Computed values

According to DD-r2SCANH with spin-orbit coupling, monoclinic NaGe2N3 [Cm] has a difference between the lowest direct and fundamental band gaps (E_dir − Eg) in DD-r2SCANH of 0.03 eV.
According to DD-r2SCANH with spin-orbit coupling, rhombohedral MgBe2TeO6 [R-3] has a difference between the lowest direct and fundamental band gaps (E_dir − Eg) in DD-r2SCANH of 0.02 eV.
At the DD-r2SCANH with spin-orbit coupling level, tetragonal NaLu2TaO4F4 [I-4] shows a difference between the lowest direct and fundamental band gaps (E_dir − Eg) in DD-r2SCANH of 0.00 eV.
According to DD-r2SCANH with spin-orbit coupling, hexagonal ZnHfN2 [P63mc] has a difference between the lowest direct and fundamental band gaps (E_dir − Eg) in DD-r2SCANH of 0.65 eV.
At the DD-r2SCANH level, tetragonal NaMgN [P-421m] shows a difference between the lowest direct and fundamental band gaps (E_dir − Eg) in DD-r2SCANH of 0.02 eV.
At the DD-r2SCANH with spin-orbit coupling level, orthorhombic strontium zirconate [Pnma] shows a difference between the lowest direct and fundamental band gaps (E_dir − Eg) in DD-r2SCANH of 0.03 eV.
At the DD-r2SCANH level, magnesium metasilicate perovskite shows a difference between the lowest direct and fundamental band gaps (E_dir − Eg) in DD-r2SCANH of 0.07 eV.
At the DD-r2SCANH with spin-orbit coupling level, LaTiSbO6 [P312] shows a difference between the lowest direct and fundamental band gaps (E_dir − Eg) in DD-r2SCANH of 0.14 eV.
According to DD-r2SCANH with spin-orbit coupling, orthorhombic CsCuHfSe3 [Cmcm] has a difference between the lowest direct and fundamental band gaps (E_dir − Eg) in DD-r2SCANH of 0.00 eV.
At the DD-r2SCANH with spin-orbit coupling level, orthorhombic NaLi2NbO4 [Pmn21] shows a difference between the lowest direct and fundamental band gaps (E_dir − Eg) in DD-r2SCANH of 0.18 eV.
At the DD-r2SCANH with spin-orbit coupling level, chalcopyrite silver aluminum sulfide shows a difference between the lowest direct and fundamental band gaps (E_dir − Eg) in DD-r2SCANH of 0.02 eV.
At the DD-r2SCANH with spin-orbit coupling level, PbSiN2 [Pna21] shows a difference between the lowest direct and fundamental band gaps (E_dir − Eg) in DD-r2SCANH of 0.25 eV.
At the DD-r2SCANH with spin-orbit coupling level, Li5Hg2As3Se12 [I-4] shows a difference between the lowest direct and fundamental band gaps (E_dir − Eg) in DD-r2SCANH of 0.02 eV.
At the DD-r2SCANH level, magnesite (MgCO3) [R-3c] shows a difference between the lowest direct and fundamental band gaps (E_dir − Eg) in DD-r2SCANH of 0.49 eV.
At the DD-r2SCANH with spin-orbit coupling level, Ba3Ge2O4Te3 [R3m] shows a difference between the lowest direct and fundamental band gaps (E_dir − Eg) in DD-r2SCANH of 0.00 eV.
According to DD-r2SCANH with spin-orbit coupling, trigonal bismuth oxyselenide (Bi2O2Se) [P-3m1] has a difference between the lowest direct and fundamental band gaps (E_dir − Eg) in DD-r2SCANH of 0.00 eV.
According to DD-r2SCANH, monoclinic Li2Cl3 [C2/m] has a difference between the lowest direct and fundamental band gaps (E_dir − Eg) in DD-r2SCANH of 0.19 eV.
At the DD-r2SCANH with spin-orbit coupling level, monoclinic barium tellurite (BaTeO3) [P21/m] shows a difference between the lowest direct and fundamental band gaps (E_dir − Eg) in DD-r2SCANH of 0.02 eV.
According to DD-r2SCANH with spin-orbit coupling, cubic barium zirconate [Pm-3m] has a difference between the lowest direct and fundamental band gaps (E_dir − Eg) in DD-r2SCANH of 0.22 eV.
At the DD-r2SCANH with spin-orbit coupling level, monoclinic MgNbO3F [Pc] shows a difference between the lowest direct and fundamental band gaps (E_dir − Eg) in DD-r2SCANH of 0.13 eV.
At the DD-r2SCANH level, monoclinic Li3BeO(PO4) [P21] shows a difference between the lowest direct and fundamental band gaps (E_dir − Eg) in DD-r2SCANH of 0.02 eV.
According to DD-r2SCANH with spin-orbit coupling, orthorhombic RbF·H2O [Cmce] has a difference between the lowest direct and fundamental band gaps (E_dir − Eg) in DD-r2SCANH of 0.00 eV.
According to DD-r2SCANH with spin-orbit coupling, monoclinic Hf7Ge3O20 [C2] has a difference between the lowest direct and fundamental band gaps (E_dir − Eg) in DD-r2SCANH of 0.15 eV.
At the DD-r2SCANH with spin-orbit coupling level, beta-LiAsSe2 shows a difference between the lowest direct and fundamental band gaps (E_dir − Eg) in DD-r2SCANH of 0.07 eV.
At the DD-r2SCANH with spin-orbit coupling level, BaPbTiO4 [P21] shows a difference between the lowest direct and fundamental band gaps (E_dir − Eg) in DD-r2SCANH of 0.05 eV.
At the DD-r2SCANH with spin-orbit coupling level, orthorhombic bismuth selenobromide (BiSeBr) [Pnma] shows a difference between the lowest direct and fundamental band gaps (E_dir − Eg) in DD-r2SCANH of 0.08 eV.
At the DD-r2SCANH with spin-orbit coupling level, Ca2La2N3I [R-3m] shows a difference between the lowest direct and fundamental band gaps (E_dir − Eg) in DD-r2SCANH of 0.00 eV.
According to DD-r2SCANH with spin-orbit coupling, orthorhombic Cs2Na2HfTe4 [C222] has a difference between the lowest direct and fundamental band gaps (E_dir − Eg) in DD-r2SCANH of 0.12 eV.
According to DD-r2SCANH with spin-orbit coupling, tetragonal AcNbO4 [I41/a] has a difference between the lowest direct and fundamental band gaps (E_dir − Eg) in DD-r2SCANH of 0.07 eV.
At the DD-r2SCANH with spin-orbit coupling level, witherite (BaCO3) [Pnma] shows a difference between the lowest direct and fundamental band gaps (E_dir − Eg) in DD-r2SCANH of 0.00 eV.
According to DD-r2SCANH with spin-orbit coupling, monoclinic ThZrO4 [P2/c] has a difference between the lowest direct and fundamental band gaps (E_dir − Eg) in DD-r2SCANH of 0.09 eV.
At the DD-r2SCANH with spin-orbit coupling level, cubic ordered Cs0.5Rb0.5PaSe3 [Fm-3m] shows a difference between the lowest direct and fundamental band gaps (E_dir − Eg) in DD-r2SCANH of 0.00 eV.